| Crystal | System | Theory | Remark | log10(kf/s⁻¹) at 100 °C starting from the adsorbed pre-reaction complex | log10(kf/s⁻¹) at 200 °C starting from the adsorbed pre-reaction complex | log10(kf/s⁻¹) at 300 °C starting from the adsorbed pre-reaction complex | log10(kf/s⁻¹) at 400 °C starting from the adsorbed pre-reaction complex |
|---|---|---|---|---|---|---|---|
| α-cristobalite SiO₂(101) with a single-silanol density of 4.9 nm⁻² | reaction O-H* + In(acac)3 → O-In(acac)2* + Hacac (first ligand exchange), in-plane supercell area of 1.63 nm² | transition-state theory on HSE06-D3(BJ)//r2SCAN+rVV10 | r2SCAN+rVV10 missed its lab check on barriers; a higher saddle may lie on the way; the products lie above the transition state | 9.0 | 9.8 | 10.3 | 10.7 |